Simulation summary

Hf4NbC5 [I4/m, no. 87], (100) surface plane, slab thickness = 7.2 Å by PET-OMat-S (machine-learned potential) → surface formation energy 2.3 J/m²
AlGeP [P3m1, no. 156], (11-20) surface plane, slab thickness = 7.8 Å by PET-OMAD-S+D3(BJ) (machine-learned potential) → surface formation energy 1.3 J/m²
TiPdZn2 [F-43m, no. 216], (110) surface plane, slab thickness = 10.8 Å by DFT-LDA (remark: doubtful: it includes the strain energy of another functional's geometry) → surface formation energy 1.9 J/m²
YPd2Zn4 [P42/mnm], (100) surface, 7.3 Å film by DFT (PBEsol) → surface formation energy 1.6 J/m²
LaY4Ag [P4/mmm], (110) surface, 10.1 Å film by mBEEF (remark: doubtful: it includes the strain energy of another functional's geometry) → surface formation energy 0.8 J/m²
Ba3Au4Cu2 [C2/m, no. 12], (110) surface plane, slab thickness = 8.5 Å by DFT (PBEsol) → surface formation energy 0.8 J/m²
AgAuAl2O4 [P-6m2, no. 187], (11-20) surface plane, slab thickness = 5.8 Å by r2SCAN meta-GGA → surface formation energy 1.3 J/m²
Sc6MoAs2 [P-62m, no. 189], (10-10) surface plane, slab thickness = 12.6 Å by r2SCAN+SOC → surface formation energy 1.0 J/m²
NdSF [P4/nmm], (100) surface, 9.7 Å film by DFT (PBEsol) → surface formation energy 0.8 J/m²
Mg2Pt [I4/mcm], (101) surface, 10.5 Å film by DFT-LDA (remark: doubtful: it includes the strain energy of another functional's geometry) → surface formation energy 1.3 J/m²
HfNiGa [P-62m, no. 189], (10-10) surface plane, slab thickness = 5.9 Å by optB88-vdW (remark: doubtful: it includes the strain energy of another functional's geometry) → surface formation energy 2.3 J/m²
Pt4Ni3Ga [I4/mmm, no. 139], (100) surface plane, slab thickness = 7.7 Å by HSE06 hybrid DFT (remark: doubtful: it includes the strain energy of another functional's geometry) → surface formation energy 1.8 J/m²
ruthenium monohydride (RuH) [Fm-3m, no. 225], (110) surface plane, slab thickness = 7.0 Å by r2SCAN+SOC (remark: doubtful: it includes the strain energy of another functional's geometry) → surface formation energy 2.4 J/m²
K4CdBi2 [R-3m, no. 166], (11-20) surface plane, slab thickness = 6.1 Å by r2SCAN meta-GGA → surface formation energy 0.2 J/m²
VIr5 [Cmmm, no. 65], (100) surface plane, slab thickness = 3.8 Å by HSE12+SOC (remark: doubtful: it includes the strain energy of another functional's geometry) → surface formation energy 3.4 J/m²
perite PbBiO2Cl, (110) surface plane, slab thickness = 10.2 Å by HSE06 hybrid DFT → surface formation energy 0.3 J/m²
ScPt2Zn2Ga2 [R-3m, no. 166], (0001) surface plane, slab thickness = 20.7 Å by r2SCAN-L (remark: doubtful: it includes the strain energy of another functional's geometry) → surface formation energy 1.1 J/m²
CsRh2As2 [I4/mmm, no. 139], (101) surface plane, slab thickness = 11.5 Å by r2SCAN meta-GGA → surface formation energy 0.8 J/m²
Ta3Mo2Fe [P4/mmm, no. 123], (110) surface plane, slab thickness = 6.7 Å by r2SCAN meta-GGA (remark: doubtful) → surface formation energy 2.9 J/m²
LaNbSi3 [P63/mmc, no. 194], (11-20) surface plane, slab thickness = 9.3 Å by PET-MAD-S 1.6 (machine-learned potential) → surface formation energy 1.6 J/m²
Mg5Pd4Sn [P4/mmm], (110) surface, 8.8 Å film by r2SCAN+D3(BJ)-ATM (remark: doubtful: it includes the strain energy of another functional's geometry) → surface formation energy 1.2 J/m²
CeAl [Cmcm, no. 63], (110) surface plane, slab thickness = 8.6 Å by CHGNet 0.3.0 (machine-learned potential) → surface formation energy 0.7 J/m²
YZr4N4 [I4/m, no. 87], (001) surface plane, slab thickness = 9.1 Å by HISS (remark: doubtful: it includes the strain energy of another functional's geometry) → surface formation energy 1.6 J/m²
manganese gallate (MnGa2O4) [C2/m, no. 12], (110) surface plane, slab thickness = 14.3 Å by r2SCAN+rVV10 (remark: not the ground state) → surface formation energy 1.3 J/m²